Within transition-state theory on r²SCAN+rVV10 (no better than guessing on published processes), the initial uptake of HfI4 after the inhibitor (dimethylamino)trimethylsilane (100 Pa; a layer with a one-molecule gap in each cell wherever it stays) on clean copper (111) versus OH-terminated amorphous SiO$_2$ (4.1 OH/nm²) (precursor gas at 10 Pa) (remark: this method missed its lab check on sticking probabilities; first steps on ideal surfaces, not a film's selectivity; one patch of a glass that a learned potential made; the reference surface relaxed to a lower form; the slab has a lower form; this approach missed its lab check on selectivity; uptake on Cu(111) may be too high; uptake on SiO2 may be too high) is found to have a log10 of the relative uptake rate on Cu(111) versus SiO$_2$ at 150 °C of 4.3 and a log10 of the relative uptake rate on Cu(111) versus SiO$_2$ at 250 °C of 4.5.